Mg2Zn3S2O3 (No. 1)
functional: hybrid DFT (HSE06)
G_VRH: 36.55 GPa
Hill-averaged Young's modulus: 97.91 GPa
ΔH_mix relative to Mg2Zn3O5 (C2) and Mg2Zn3S5 (C2): 66.34 meV/atom
ν (Hill average): 0.340
longitudinal sound velocity vl (polycrystalline): 6.150 km s⁻¹
speed of sound (shear waves, polycrystal): 3.032 km s⁻¹

Ag2SnS2Te (No. 36)
functional: DFT (PBEsol)
unit-cell parameter a: 12.29 angstrom
lattice parameter b: 7.294 angstrom
c: 7.016 angstrom
density ρ: 5.559 g/cm³
mean nearest-neighbour (NN) spacing: 2.496 angstrom
average distance d_avg from Ag to the 4 nearest atoms: 2.571 angstrom